{"compound": "FeCo3Ni8", "space_group": "P-31m", "system": "Au substituting for Ni (next to 3 Fe and 9 Ni), 1 in 24", "method": "r²SCAN+rVV10", "remark": "doubtful", "net spin magnetisation per cell [μ_B]": 41.43}
{"compound": "LiRaFeF6", "space_group": "P312, trigonal", "system": "neutral copper in an interstitial position (Cu(i)), 27-atom cell, from the pure elements", "method": "mBEEF", "remark": "doubtful: it includes the strain energy of another functional's geometry", "E_f [eV]": 2.03}
{"compound": "HgZn2Te3(11-20) surface", "space_group": "P3m1, trigonal", "system": "4.4 Å film", "method": "HSE06@PBE", "E_vac − E_CBM [eV]": 3.13}
{"compound": "RbSnTe2S", "space_group": "P-1, triclinic", "method": "GGA-PBEsol", "atomic volume [A^3/atom]": 34.7}
{"compound": "GdHg(110) surface", "space_group": "Pm-3m, cubic", "system": "7.8 Å film", "method": "GGA-PBEsol", "DOS near E_F (about ±0.2 eV) [states/eV per atom]": 1.746, "electron spin polarization in an energy window around E_F [%]": -30.51, "largest local magnetic moment (spin contribution) [μ_B]": 7.114}
{"compound": "ScPS4", "system": "nanosheet", "method": "HSE", "valence band maximum below the vacuum level [eV]": 7.21}
{"compound": "ScSbSeTe2", "space_group": "C2/m", "system": "neutral Te vacancy (next to 3 Sb), 30-atom cell", "method": "r²SCAN+D3(BJ)", "DOS near E_F (about ±0.4 eV) [states/eV per atom]": 0.201}
{"compound": "Zr3RhNi2Ga3(10-10) surface", "space_group": "P-62m, hexagonal", "system": "17.9 Å film", "method": "vdW-DF2", "DOS near E_F (about ±0.2 eV) [states/eV per atom]": 0.765}
{"compound": "MoCu4", "space_group": "I4/mmm", "method": "GGA-PBEsol", "DOS near E_F (about ±0.2 eV) [states/eV per atom]": 0.414}
{"compound": "Sc6O", "space_group": "P-31m", "method": "r²SCAN", "unit cell dimension a [Å]": 5.703, "unit-cell parameter c [Å]": 5.218}
{"compound": "LaNiCu2", "space_group": "R3m, rhombohedral", "system": "neutral copper on the nickel site (Cu(Ni)), 32-atom cell, from the pure elements", "method": "MACE-MPA-0 (machine-learned potential)", "E_f [eV]": 0.25}
{"compound": "BaVN3", "space_group": "Cmcm, orthorhombic", "method": "GGA-PBEsol", "formation energy [eV/atom]": -0.98}
{"compound": "Ba2Ru7O18", "space_group": "P-1, triclinic", "system": "gold dopant on a ruthenium site (Au(Ru)) (site 4 of 4), 1 in 7", "method": "r²SCAN", "remark": "doubtful", "DOS near E_F (about ±0.4 eV) [states/eV per atom]": 0.308, "largest local magnetic moment (spin contribution) [μ_B]": 1.419}
{"compound": "YIrSi3(100) surface", "space_group": "I4mm, tetragonal", "system": "6.2 Å film", "method": "r²SCAN", "E_surf [J m⁻²]": 1.34}
{"compound": "K3CaHP2O8", "space_group": "C2/m, monoclinic", "system": "neutral calcium monovacancy (V(Ca)), 60-atom cell, from the pure elements", "method": "r²SCAN+rVV10", "E_f [eV]": 10.96}
{"compound": "UGe3(111) surface", "space_group": "Pm-3m, cubic", "system": "9.6 Å film", "method": "mBEEF", "DOS near E_F (about ±0.2 eV) [states/eV per atom]": 1.439}
{"compound": "Ba4H4Se4I3Br", "space_group": "Cm, monoclinic", "method": "r²SCAN+D3(BJ)", "remark": "doubtful: it includes the strain energy of another functional's geometry", "formation energy [eV/atom]": -1.50}
{"compound": "Ca2AuCu", "space_group": "P4/mmm", "system": "neutral Au vacancy, 32-atom cell, from the pure elements", "method": "HSE", "remark": "doubtful: it includes the strain energy of another functional's geometry", "E_f [eV]": 1.53}
{"compound": "Pb3GeTe12", "space_group": "I4/mmm, tetragonal", "method": "PET-MAD-S 1.6 (machine-learned potential)", "Voigt–Reuss–Hill shear modulus [GPa]": 10.69, "Young's modulus (Voigt–Reuss–Hill average) [GPa]": 29.56, "frequency of the highest optical mode at Γ in the computed cell [cm^-1]": 119.3, "Hill-averaged Poisson ratio": 0.383}
{"compound": "Rh3Sn4", "space_group": "R-3m", "system": "(10-11) surface, 10.5 Å film", "method": "GGA-PBEsol", "DOS near E_F (about ±0.2 eV) [states/eV per atom]": 0.557}
{"compound": "CaH2PbO2Br2", "space_group": "Cm, monoclinic", "system": "fluorine dopant on an oxygen site (F(O)) (3-fold site), 1 in 8", "method": "r²SCAN", "calculated widest band gap in the vicinity of the Fermi level [eV]": 3.513, "calculated HOMO-LUMO energy gap ΔE_HL [eV]": 0.000}
{"compound": "Ru3Ir2NiAl2", "system": "slab model of the (110) surface, about 8 Å thick (on the ordered crystal's own axes), with Cu for the outermost Al", "method": "GGA-PBEsol", "work function [eV]": 5.09}
{"compound": "CuGaSi2O6", "space_group": "R3", "method": "r²SCAN", "unit cell dimension a [Å]": 4.748, "unit-cell parameter c [Å]": 13.63}
{"compound": "CdZn4Se4Te", "space_group": "Imm2", "system": "(100) surface, 8.2 Å film", "method": "HSE", "valence band maximum below the vacuum level [eV]": 5.98}